Calculations on a (010)-oriented surface of samarium indium sulfide Sm₃InS₆ (space group Pnnm, #58) (top layer a half-occupied layer of In, then S) with r²SCAN yield a surface energy of 0.87 J/m². With r²SCAN, we obtain for the (001) surface of Ba3Zn4Si2 (space group C2/m) (ending in Zn over Ba) a surface energy of 0.57 J/m². With r²SCAN+U, we obtain for the (01-15) surface of BaNi2V2O8 (space group R-3) (ending in O over 2 O) a surface energy of 0.85 J/m². Calculations on a (110)-oriented surface of YBO₂Te (space group Cmc2₁, #36) (top layer Te, then Y) with r²SCAN yield a surface energy of 0.37 J/m². Calculations on a (110)-oriented surface of Sc₄As₃Se (space group Cmmm, #65) (top layer a half-occupied layer of AsSe, then 2 Sc) with r²SCAN yield a surface energy of 1.48 J/m². With r²SCAN, we obtain for the (100) surface of perovskite MnVO3 (space group Pnma) (ending in 2 O over MnO) a surface energy of 1.11 J/m². Calculations on a (103)-oriented surface of ytterbium palladium silicide YbPd₂Si₂ (space group I4/mmm, #139) (top layer Pd, then Si) with r²SCAN yield a surface energy of 1.26 J/m². With r²SCAN, we obtain for a (001)-oriented surface of copper tantalum sulfide CuTaS₃ (space group Pnma, #62) (top layer 2 S, then Ta) a surface energy of 0.18 J/m².